Computed values

| crystal | space group | system | method | remark | result |
|---|---|---|---|---|---|
| ZrAgZn2 | Fm-3m | (110) surface, 6.8 Å film | r2SCAN meta-GGA | - | DOS within ~0.2 eV of E_F 0.587 states/eV per atom |
| Zr4CoPt | P4/mcc | (101) surface, 6.2 Å film | r2SCAN meta-GGA | - | DOS within ~0.2 eV of E_F 1.010 states/eV per atom |
| MnFe3Co2(010) slab | Cmmm, #65 | 11.9 Å thick | HSE06 hybrid DFT | - | DOS within ~0.2 eV of E_F 0.262 states/eV per atom; near-E_F spin polarization -26.60 %; largest atomic spin magnetic moment 3.511 μB |
| Ca6Zn5Ga(010) slab | Cmmm, #65 | 7.6 Å thick | vdW-DF | doubtful | DOS within ~0.2 eV of E_F 0.780 states/eV per atom |